Crystal	Symmetry	Case	Functional	Remark	Result	expt.
palladium boride (Pd2B)	No. 58	-	optB88-vdW	without LO-TO splitting	ω_max(Γ) 553 cm^-1	-
Sc4Fe3Ru	Im-3m	-	r²SCAN	doubtful	V/N 16.9 A^3/atom	-
cesium rubidium calcium iodide (CsRbCaI4)	No. 107	-	PBEsol	-	directionally averaged hole effective mass (harmonic mean) 1.550 m_e	-
Zr-In-Al compound Zr2InAl	No. 119	-	r²SCAN	-	basal-plane ρe-ph at room temperature 48.06 micro-ohm cm; phonon-induced electrical resistivity in the c direction at room temperature 29.51 micro-ohm cm; λe-ph 0.248; electronic mean free path ℓ at room temperature 7.897 nm	-
W-Pt-Al compound W6PtAl	No. 200	in the unit cell of Nb6PtAl	HSE06	-	density of electronic states g(E) within roughly 0.2 eV on either side of the Fermi level 0.282 states/eV per atom	-
beryllium silver bromide (BeAg2Br4)	No. 121	-	PBEsol	-	directionally averaged hole effective mass (harmonic mean) 0.844 m_e; VRH shear modulus G 4.89 GPa; VRH Young's modulus 13.42 GPa; elastic constant C11 20.83 GPa; elastic constant C12 12.73 GPa	-
SiTe	Cmc21	-3% biaxial strain in the (010) plane, other dimensions held	MN12-SX	-	calculated band gap 1.12 eV	unstrained SiTe (amorphous): optical gap 1.24 eV (mobility edge to mobility edge transition, pump-probe reflectivity)
scandium(III) telluride (Sc2Te3)	No. 71	-	r²SCAN	-	θD from the mean sound velocity 238.3 K	-
HZO (HfZrO4)	No. 119	-	PBEsol	-	lowest optical phonon frequency at Γ (imaginary shown as negative) 124.8 cm^-1; lattice thermal conductivity at room temperature, averaged over x, y and z 13.75 W m-1 K-1; lattice thermal conductivity perpendicular to the c axis at room temperature 17.07 W m-1 K-1; c-axis phonon thermal conductivity κph at room temperature 7.092 W m-1 K-1; average lattice thermal conductivity of the isotopically pure crystal at room temperature 13.84 W m-1 K-1	-
PbRb2F2Cl2	No. 139	-	r2SCAN+rVV10+SOC	-	V/N 26.9 A^3/atom	-
Zn2SnSiP4	I-4	-	PBEsol	-	directionally averaged hole effective mass (harmonic mean) 0.223 m_e; VRH shear modulus G 46.40 GPa; VRH Young's modulus 117.0 GPa; elastic constant C11 124.2 GPa; elastic constant C12 58.98 GPa	-
thallium cadmium zinc fluoride (Tl2CdZnF6)	No. 123	at a pressure of 6 GPa	B3PW91	-	calculated direct gap Eg,dir 5.538 eV	-
Rh-Ag compound RhAg4	No. 87	under uniaxial strain of +2.4% in the [001] direction	HISS	-	V/N 16.8 A^3/atom	-
lithium strontium phosphide (LiSrP)	No. 166	-	HSE06	-	calculated band gap 2.05 eV	-
PbAg2Se2	P-3m1	-	AK13	-	ε∞ (isotropic average) 10.83; long-wavelength index of refraction (isotropic average) 3.292	-
NaGeCl3	No. 161	+2.25% isotropic strain within the (0001) plane	r2SCAN+D3(BJ)-ATM	-	lowest optical phonon frequency at Γ (imaginary shown as negative) 40.37 cm^-1; ε∞ (isotropic average) 2.796; long-wavelength index of refraction (isotropic average) 1.672; signed birefringence (nε − nω) -0.037	-